PBEsol gives VNbC2 (P-6m2) (-3% biaxial strain in the (0001) plane, other dimensions held) a mean nearest-neighbour distance of 2.072 Å, a distance from vanadium to the closest atom in its first coordination shell of 2.039 Å and a distance from V to its farthest first-shell neighbor of 2.039 Å.
PBE predicts that ZnWO4 (No. 13) (+3% shear strain between [100] and [010]) has a mean nearest-neighbour distance of 1.889 Å, a distance from zinc to the closest atom in its first coordination shell of 2.054 Å and a distance from Zn to its farthest first-shell neighbor of 2.336 Å.
PBEsol gives Ti3P2S3 (No. 189) (on the lattice of Hf3P2S3) a mean nearest-neighbour distance of 2.485 Å and an average of the 7 shortest interatomic distances from the Ti site of 2.628 Å.
r2SCAN predicts that HfWO5 (No. 31) (-1.5% uniaxial strain along [001], other dimensions held) has a mean nearest-neighbour distance of 1.882 Å, a distance from tungsten to the closest atom in its first coordination shell of 1.761 Å and a distance from W to its farthest first-shell neighbor of 2.165 Å.
PBE gives HfSn3O8 (No. 65) (-1.5% biaxial strain in the (001) plane, other dimensions held) a mean nearest-neighbour distance of 2.060 Å, a distance from tin to the closest atom in its first coordination shell of 2.058 Å and a distance from Sn to its farthest first-shell neighbor of 2.087 Å.
r2SCAN gives SnSiO4 (No. 187) (on the lattice of GeSiO4) a mean nearest-neighbour distance of 1.590 Å and an average of the 4 shortest interatomic distances from the Sn site of 1.794 Å.
PBEsol gives orthorhombic TiNiSi (No. 62) (+2% biaxial strain in the (001) plane, other dimensions held) a mean nearest-neighbour distance of 2.407 Å, a distance from nickel to the closest atom in its first coordination shell of 2.308 Å and a distance from Ni to its farthest first-shell neighbor of 2.937 Å.
PBE predicts that a two-dimensional (2D) nanosheet of NiTe (+3.6% biaxial strain in its plane) has a mean nearest-neighbour distance of 2.483 Å, a thickness excluding van der Waals radii of 3.475 Å, a distance from tellurium to the closest atom in its first coordination shell of 2.483 Å and a distance from Te to its farthest first-shell neighbor of 2.526 Å.
PBEsol predicts that Ba4AlGa3Si4H4 (P3m1) (on the lattice of Sr4AlGa3Si4H4) has a mean nearest-neighbour distance of 2.086 Å and an average of the 3 shortest interatomic distances from the Ba site of 2.461 Å.
r2SCAN predicts that K3TaBi2O9 (No. 123) (on the lattice of K3TaNb2O9) has a mean nearest-neighbour distance of 2.146 Å and an average of the 6 shortest interatomic distances from the Bi site of 2.011 Å.
PBEsol gives Y2MnIrPb2 (No. 115) (on the lattice of Y2MnCoPb2) a mean nearest-neighbour distance of 2.861 Å and an average of the 12 shortest interatomic distances from the Ir site of 2.962 Å.
PBE gives AlAs (No. 225) (on the lattice of SnAs) a mean nearest-neighbour distance of 2.902 Å and an average of the 6 shortest interatomic distances from the Al site of 2.902 Å.
PBEsol gives InAl2N3 (Cc) (+1.5% biaxial strain in the (010) plane, other dimensions held) a mean nearest-neighbour distance of 1.945 Å, a distance from nitrogen to the closest atom in its first coordination shell of 1.885 Å and a distance from N to its farthest first-shell neighbor of 2.190 Å.
PBEsol gives Zn3STe2 (No. 21) (+2.4% biaxial strain in the (001) plane, other dimensions held) a mean nearest-neighbour distance of 2.489 Å, a distance from zinc to the closest atom in its first coordination shell of 2.413 Å and a distance from Zn to its farthest first-shell neighbor of 2.657 Å.
PBE predicts that Mg6ZnO7 (No. 166) (+1% biaxial strain in the (11-20) plane, other dimensions held) has a mean nearest-neighbour distance of 2.136 Å, a distance from oxygen to the closest atom in its first coordination shell of 2.122 Å and a distance from O to its farthest first-shell neighbor of 2.186 Å.
PBEsol predicts that InScO3 (No. 194) (on the lattice of InGaO3) has a mean nearest-neighbour distance of 2.013 Å and an average of the 5 shortest interatomic distances from the Sc site of 1.966 Å.